Calculated properties

BaBi2Mo4O16 in C2/c | r2SCAN | rms displacement along one axis at 0 K (Ba): 0.042 Å | rms displacement along one axis at 0 K (Bi): 0.035 Å | rms displacement along one axis at 0 K (Mo): 0.037 Å | rms displacement along one axis at 0 K (O): 0.064 Å
orthorhombic Cu<sub>3</sub>SrO<sub>4</sub> in #65 | r2SCAN | rms displacement along one axis at 0 K (Sr): 0.041 Å | rms displacement along one axis at 0 K (Cu): 0.042 Å | rms displacement along one axis at 0 K (O): 0.061 Å
monoclinic TiMgSiO<sub>5</sub> in #9 | r2SCAN | rms displacement along one axis at 0 K (Mg): 0.056 Å | rms displacement along one axis at 0 K (Ti): 0.040 Å | rms displacement along one axis at 0 K (Si): 0.040 Å | rms displacement along one axis at 0 K (O): 0.056 Å
Fe6Ga5 in C2/m | r2SCAN | rms displacement along one axis at 0 K (Fe): 0.043 Å | rms displacement along one axis at 0 K (Ga): 0.043 Å
double perovskite NbLa<sub>2</sub>LiO<sub>6</sub> | r2SCAN | rms displacement along one axis at 0 K (Li): 0.094 Å | rms displacement along one axis at 0 K (La): 0.036 Å | rms displacement along one axis at 0 K (Nb): 0.033 Å | rms displacement along one axis at 0 K (O): 0.059 Å
hexagonal Ba<sub>3</sub>SbBO<sub>3</sub> in #194 | r²SCAN+rVV10 | rms displacement along one axis at 0 K (Ba): 0.039 Å | rms displacement along one axis at 0 K (Sb): 0.041 Å | rms displacement along one axis at 0 K (B): 0.055 Å | rms displacement along one axis at 0 K (O): 0.063 Å
trigonal CaGeWO<sub>6</sub> in #163 | r2SCAN | rms displacement along one axis at 0 K (Ca): 0.050 Å | rms displacement along one axis at 0 K (Ge): 0.037 Å | rms displacement along one axis at 0 K (W): 0.031 Å | rms displacement along one axis at 0 K (O): 0.055 Å
rhombohedral Bi<sub>6</sub>TeO<sub>12</sub> in #148 | r²SCAN+rVV10 | rms displacement along one axis at 0 K (Bi): 0.031 Å | rms displacement along one axis at 0 K (Te): 0.030 Å | rms displacement along one axis at 0 K (O): 0.062 Å
orthorhombic YMgO<sub>4</sub>B in #62 | r2SCAN | rms displacement along one axis at 0 K (Y): 0.035 Å | rms displacement along one axis at 0 K (Mg): 0.058 Å | rms displacement along one axis at 0 K (B): 0.053 Å | rms displacement along one axis at 0 K (O): 0.058 Å
orthorhombic MgBa<sub>3</sub>GeN<sub>4</sub> in #52 | r2SCAN | rms displacement along one axis at 0 K (Ba): 0.039 Å | rms displacement along one axis at 0 K (Mg): 0.051 Å | rms displacement along one axis at 0 K (Ge): 0.037 Å | rms displacement along one axis at 0 K (N): 0.062 Å
tetragonal GaHg<sub>2</sub>AgS<sub>4</sub> in #121 | r2SCAN | rms displacement along one axis at 0 K (Ag): 0.057 Å | rms displacement along one axis at 0 K (Hg): 0.049 Å | rms displacement along one axis at 0 K (Ga): 0.045 Å | rms displacement along one axis at 0 K (S): 0.054 Å
rhombohedral Nb<sub>6</sub>SrK<sub>2</sub>Cl<sub>18</sub> in #148 | r2SCAN | rms displacement along one axis at 0 K (K): 0.084 Å | rms displacement along one axis at 0 K (Sr): 0.047 Å | rms displacement along one axis at 0 K (Nb): 0.037 Å | rms displacement along one axis at 0 K (Cl): 0.058 Å
orthorhombic BiZn<sub>2</sub>O<sub>6</sub>P in #62 | r2SCAN | rms displacement along one axis at 0 K (Bi): 0.031 Å | rms displacement along one axis at 0 K (Zn): 0.042 Å | rms displacement along one axis at 0 K (P): 0.040 Å | rms displacement along one axis at 0 K (O): 0.060 Å
monoclinic FeSeO<sub>3</sub>F in #14 | r²SCAN+U | rms displacement along one axis at 0 K (Fe): 0.041 Å | rms displacement along one axis at 0 K (Se): 0.039 Å | rms displacement along one axis at 0 K (O): 0.061 Å | rms displacement along one axis at 0 K (F): 0.061 Å
Fe-langasite TaFe<sub>3</sub>Sr<sub>3</sub>Si<sub>2</sub>O<sub>14</sub> | r²SCAN+U | rms displacement along one axis at 0 K (Sr): 0.042 Å | rms displacement along one axis at 0 K (Fe): 0.042 Å | rms displacement along one axis at 0 K (Ta): 0.031 Å | rms displacement along one axis at 0 K (Si): 0.044 Å | rms displacement along one axis at 0 K (O): 0.061 Å
Na4 O6 Sb1 Sc1 in No. 5 | r2SCAN | rms displacement along one axis at 0 K (Na): 0.062 Å | rms displacement along one axis at 0 K (Sc): 0.040 Å | rms displacement along one axis at 0 K (Sb): 0.029 Å | rms displacement along one axis at 0 K (O): 0.054 Å
hexagonal Mo<sub>2</sub>Cs<sub>3</sub>Cl<sub>9</sub> in #194 | r²SCAN+U+rVV10 | rms displacement along one axis at 0 K (Cs): 0.050 Å | rms displacement along one axis at 0 K (Mo): 0.042 Å | rms displacement along one axis at 0 K (Cl): 0.062 Å
Ba2CrNbO6 in P63/mmc | r²SCAN+U | rms displacement along one axis at 0 K (Ba): 0.035 Å | rms displacement along one axis at 0 K (Cr): 0.036 Å | rms displacement along one axis at 0 K (Nb): 0.030 Å | rms displacement along one axis at 0 K (O): 0.057 Å
Ag6BiF12 in P-1 | r2SCAN | rms displacement along one axis at 0 K (Ag): 0.047 Å | rms displacement along one axis at 0 K (Bi): 0.035 Å | rms displacement along one axis at 0 K (F): 0.077 Å
tetragonal manganese thiogallate (MnGa<sub>2</sub>S<sub>4</sub>) in #111 | r2SCAN | rms displacement along one axis at 0 K (Mn): 0.050 Å | rms displacement along one axis at 0 K (Ga): 0.044 Å | rms displacement along one axis at 0 K (S): 0.052 Å
tetragonal LiKTe in #129 | r²SCAN+rVV10 | rms displacement along one axis at 0 K (K): 0.066 Å | rms displacement along one axis at 0 K (Li): 0.096 Å | rms displacement along one axis at 0 K (Te): 0.044 Å
monoclinic MoMg<sub>3</sub>N<sub>4</sub> in #12 | r2SCAN | rms displacement along one axis at 0 K (Mg): 0.050 Å | rms displacement along one axis at 0 K (Mo): 0.031 Å | rms displacement along one axis at 0 K (N): 0.053 Å
Ca2Cu3O5 in Cmmm | r2SCAN | rms displacement along one axis at 0 K (Ca): 0.048 Å | rms displacement along one axis at 0 K (Cu): 0.040 Å | rms displacement along one axis at 0 K (O): 0.060 Å
MgZrIrIn in F-43m | r2SCAN | rms displacement along one axis at 0 K (Mg): 0.057 Å | rms displacement along one axis at 0 K (Zr): 0.035 Å | rms displacement along one axis at 0 K (Ir): 0.031 Å | rms displacement along one axis at 0 K (In): 0.035 Å